Q: What does DFT-LDA give for orthorhombic InAl4Te7 (space group Pmn21, No. 31)?
A: The calculated widest gap near the Fermi level is 1.466 eV and the calculated gap between filled and empty levels is 0.000 eV.

Q: What does HSE12 give for neutral Pt on the Te site in a sheet of PtPd2Te3Se3 (36-atom cell)?
A: The calculated widest gap near the Fermi level is 1.354 eV and the calculated gap between filled and empty levels is 1.354 eV.

Task: estimate the GFN1-xTB (tight binding) result for trigonal ordered MoS1.75Se0.25 (space group P3m1, No. 156) (remark: doubtful: it relaxed to a cell whose proportions differ from the given one's by over 8%).
Answer: calculated widest gap near the Fermi level 0.467 eV and calculated gap between filled and empty levels 0.467 eV

Task: estimate the HSE result for Rh substituting for Si in ZrSiO4 (space group I41/amd) (12.5% Rh).
Answer: calculated widest gap near the Fermi level 2.520 eV, calculated gap between filled and empty levels 2.520 eV, net spin moment of the cell 1 μB and largest spin moment on one atom 0.511 μB
In the lab, undoped ZrSiO4 (body-centred tetragonal, I41/amd) shows a band gap of 6.5 eV (approximate experimental value).